{"formula": "Ge vacancy near the SiO₂/relaxed Si₀.₂₅Ge₀.₇₅(001) interface", "case": "3.3 angstroms inside the Si₀.₂₅Ge₀.₇₅ from interface 2, at a site with 3 Ge and 1 Si bonds", "xc": "HISS", "remark": "one site in one model; a nearby site is lower; a lower state of another sort isn't counted; the same calculation in HSE06 missed its lab check", "transition level above valence band of Si0.25Ge0.75 (+1/0) [eV]": 0.00, "transition level above valence band of Si0.25Ge0.75 (0/-1) [eV]": 0.22, "transition level above valence band of Si0.25Ge0.75 (-1/-2) [eV]": 0.98}